Simulation summary

tetragonal Cs2AgAuCl2Br4 in I4/mmm; PET-OMat-S+D3(BJ) (machine-learned potential) (remark: without LO-TO splitting); highest zone-center phonon frequency 294 cm-1
Pb3CdSeTe3 in Cm; PBEsol (remark: without LO-TO splitting); highest zone-center phonon frequency 124 cm-1
WPd2 in Immm; PBEsol (remark: without LO-TO splitting); highest zone-center phonon frequency 228 cm-1
rhombohedral In6Sn7 in R-3m; MACE-MPA-0 (machine-learned potential) (remark: without LO-TO splitting); highest zone-center phonon frequency 133 cm-1
orthorhombic AuCu3In in Imma; PBEsol (remark: without LO-TO splitting); highest zone-center phonon frequency 238 cm-1
tetragonal MnFe2CoNi2 in P4mm; PBEsol (remark: without LO-TO splitting); highest zone-center phonon frequency 297 cm-1
rhombohedral Co2Cu5 in R-3m; PBEsol (remark: without LO-TO splitting); highest zone-center phonon frequency 311 cm-1
tetragonal TiTaSn in I4/mmm; rVV10 (remark: without LO-TO splitting); highest zone-center phonon frequency 251 cm-1